Computed values

With HSE06 hybrid DFT, we obtain for LiCsTeBr5Cl (P1) an energy of mixing from CsLiTeCl6 and CsLiTeBr6 in the P312 structure of -0.183 meV/atom.
With BLYP+D3(BJ), we obtain for LiCsTeBr4Cl2 (C2) an energy of mixing from CsLiTeCl6 and CsLiTeBr6 in the P312 structure of -5.366 meV/atom.